the reaction Ru(Me-amd)2* + O* → Ru(Me-amd)* + CH3NC(CH3)(O)NCH3* on Ru(0001) (Me-amd: N,N'-dimethylacetamidinate) was studied in harmonic transition-state theory on r2SCAN+rVV10//rev-vdW-DF2 (remark: the same calculation in rev-vdW-DF2 missed its lab check on barriers; the saddle is only one stage's, and another may be higher; the barrier may be too low, as DFT didn't follow the whole path; DFT didn't follow the whole path), where its log10 k_fwd (s⁻¹ per site, unit coverages) at 200 °C equals -11.2, its log10 k_fwd (s⁻¹ per site, unit coverages) at 300 °C equals -6.8, its log10 k_fwd (s⁻¹ per site, unit coverages) at 400 °C equals -3.6 and its log10 of the reverse rate constant in s⁻¹ at 300 °C, per site at unit coverages equals 4.4.
Within harmonic transition-state theory on RPBE//rev-vdW-DF2, the reaction MoO2Cl2* → MoO2Cl* + Cl* on Mo(110) precovered with 8.0 Cl per nm² (1.12 nm² cell) (remark: the layer rearranges into a higher form than its reference, and a lower one may exist; may be too fast, as any rise to the separated fragments isn't counted; the reactant is unbound in this method, so this means little) is found to have a log10(k_1/s⁻¹), forward step, T = 200 °C of 8.2, a log10(k_1/s⁻¹), forward step, T = 300 °C of 9.0 and a log10(k_1/s⁻¹), forward step, T = 400 °C of 9.6.